formula  system  method  remark  log10 reaction rate (s⁻¹ per free site, from the gas, 1 Torr, 300 °C)  log10 reaction rate (s⁻¹ per free site, from the gas, 1 Torr, 400 °C)  log10 surface reaction rate constant (s⁻¹, from the adsorbed state, 100 °C)  log10 surface reaction rate constant (s⁻¹, from the adsorbed state, 200 °C)  log10 surface reaction rate constant (s⁻¹, from the adsorbed state, 300 °C)  log10 surface reaction rate constant (s⁻¹, from the adsorbed state, 400 °C)
(101)-oriented alpha-cristobalite SiO₂ with a silanol number of 4.9 OH/nm2 (all single silanols)  reaction O-BH2* + NH3 → O-BH(NH2)* + H2 (co-reactant's ligand exchange; following O-H* + BH3 → O-BH2* + H2; the grafted B is bonded to one O of the surface), 1.63 nm² cell  transition-state theory on HSE06-D3(BJ)//r²SCAN+rVV10  r2SCAN+rVV10 missed its lab check on barriers  2.2  1.9  -1.7  1.2  3.2  4.5